## silicon, defect pair of oxygen in an interstitial position and tellurium on a lattice site (O_{i}–Te_{Si}), charge +2, C1 but nearly Cs symmetry, local vibrational mode: the highest of 2, an asymmetric Si-O-Si stretch
RPBE at r2SCAN's lattice results
harmonic frequency calculated in the 64-atom host supercell with one k-point: 1065 cm⁻¹